{"formula": "Cu2O(100) with 5.6 bridging OH per nm² (a model of copper's native oxide)", "case": "H2O adsorbed on a full inhibitor layer of aniline (bound by aniline + OH* → C6H6N* + H2O; 4.2 per nm²), 1.43 nm² cell", "xc": "optB88-vdW//r2SCAN+rVV10", "remark": "r2SCAN+rVV10 missed its lab check on layers' densities and losses", "energy of molecular adsorption, with negative values meaning bound [eV]": -0.42}
{"formula": "amorphous SiO2 with 4.1 OH/nm²", "case": "dichlorodimethylsilane adsorbed, simulation cell cross-section 1.45 nm²", "xc": "r2SCAN+rVV10", "remark": "not checked against measurements; one patch of a glass that a learned potential made; the slab has a lower form", "energy of molecular adsorption, with negative values meaning bound [eV]": -0.78}